DFT results

Q: What does r2SCAN+DMFT at 600 K with no U on the anions give for Co3In2O8 [C2/m] (double counting: following, bands: r2scan, kelvin: 600, wavelength: 5000)?
A: The PM-phase bandgap Eg in the DMFT calculation of optical spectra is 0.0 eV, the DMFT reflectance at 5000 nm is 55 %, the DMFT solar absorptance of a flat metal surface is 75.8 % and the DMFT luminous transmittance of a 10 nm thick metallic film is 61 %.

Task: estimate the DFT-r2SCAN result for the (331) surface plane of InTi2W [Fm-3m].
Answer: γ_surf 2.20 J m-2